compound, space group, case, method, remark, electron affinity [eV], measured
TlInTiF6, Cm, "(010) face, 6.0 Å thin film", PBEsol, -, 3.49, -
InB4Sb5, Imm2, "(100) face, 3.7 Å thin film", HSE12, doubtful: this k-mesh is coarse for a metal, 3.69, -
SiN2, Pa-3, "(001) face, 6.7 Å thin film", HSE06, -, 1.95, -
SrV3O8, C2/m, "(110) face, 4.7 Å thin film", SOGGA, -, 5.30, -
Mg2CdZn2Te5, I-4m2, "(100) surface, 4.4 Å film", HSE06, -, 3.00, -
K2PdS2, Pbam, "(100) surface, 13.6 Å film", EV93, -, 2.64, -
RbAu2PSe4, I222, "(001) face, 13.1 Å thin film", HSE06, -, 3.26, -
BaSnO3, C2/c, "(010) surface, 10.4 Å film", PBEsol, -, 2.60, BaSnO3 (Pm-3m): electron affinity 3.91 eV
Ti3Pt3Ge2Si, Imm2, "(100) face, 8.3 Å thin film", TM, -, 4.18, -
Cd5ZnSe6, P31m, "(10-10) face, 6.4 Å thin film", LDA, -, 4.37, -
BaAg2HfSe4, I222, "(001) face, 12.7 Å thin film", HSE03, -, 3.52, -
AsSe2, C2/m, "sheet, 5 layers", LDA, -, 4.46, -
AsSeCl, -, sheet, HSE06, doubtful, 3.89, -
HfZrS3Se, C2/m, "sheet, 5 layers", r2SCAN+D3(BJ), -, 5.30, -
AcFBrI, R3m, "sheet, 2 layers", r2SCAN+D3(BJ)+SOC, doubtful, 2.83, -
Sr2CuGaO3S, P4/nmm, "(100) face, 9.6 Å thin film", HSE06, -, 2.46, -
ordered Hg0.5Zn0.5S, -, "slab model of the (110) surface, slab thickness of about 8 Å, surface indexed in the ordered cell", N12-SX, -, 3.76, -
BiAlO3, -, "slab model of the (100) surface, slab thickness of about 8 Å, surface indexed in the ordered cell", PBEsol, -, 3.17, -
ZnRe2O8, P-3m1, "freestanding sheet, 1 layer thick", HSE03, -, 4.53, -
ilmenite-type ZnTiO3, R-3, "(10-11) face, 12.5 Å thin film", PBEsol, -, 3.89, -
NaBeP, P6_3/mmc, "(11-20) face, 5.5 Å thin film", SOGGA, -, 3.20, -
InSb2Se, P-1, "(010) surface, 20.9 Å film", r2SCAN, -, 3.97, -
KLiZnTe2, C2/m, "(110) surface, 8.3 Å film", LDA, -, 2.46, -
ordered In0.2Ga0.8P, R3m, "(11-20) face, 3.9 Å thin film", LDA, -, 3.80, -